DFT results

tetragonal AuPt₂Ba₄ (I4̄2d, No. 122) | r2SCAN | average partial charge on barium by Bader partitioning 1.17 e | average partial charge on platinum by Bader partitioning -1.68 e | average partial charge on gold by Bader partitioning -1.31 e
Au2AgGa (P4/mmm) | r2SCAN | average partial charge on gold by Bader partitioning -0.46 e | average partial charge on silver by Bader partitioning 0.21 e | average partial charge on gallium by Bader partitioning 0.71 e
monoclinic CuNi₂Sc₂ (C2/c, No. 15) | r2SCAN | average partial charge on scandium by Bader partitioning 1.51 e | average partial charge on nickel by Bader partitioning -1.11 e | average partial charge on copper by Bader partitioning -0.80 e
tetragonal AgMgLaGe₂ (I4̄m2, No. 119) | r2SCAN | average partial charge on lanthanum by Bader partitioning 1.50 e | average partial charge on magnesium by Bader partitioning 1.56 e | average partial charge on silver by Bader partitioning -0.58 e | average partial charge on germanium by Bader partitioning -1.23 e
monoclinic CuPd₈Fe₂ (C2/m, No. 12) | r2SCAN | average partial charge on iron by Bader partitioning 0.82 e | average partial charge on palladium by Bader partitioning -0.24 e | average partial charge on copper by Bader partitioning 0.27 e
monoclinic Pd₅Ti₂ (C2/c, No. 15) | r2SCAN | average partial charge on titanium by Bader partitioning 1.53 e | average partial charge on palladium by Bader partitioning -0.61 e
Sr2Ca2In2N (I41/amd) | r2SCAN | average partial charge on strontium by Bader partitioning 1.31 e | average partial charge on calcium by Bader partitioning 1.31 e | average partial charge on indium by Bader partitioning -1.60 e | average partial charge on nitrogen by Bader partitioning -2.04 e
tetragonal SnCaSr (P4/nmm, No. 129) | r2SCAN | average partial charge on strontium by Bader partitioning 1.34 e | average partial charge on calcium by Bader partitioning 1.28 e | average partial charge on tin by Bader partitioning -2.62 e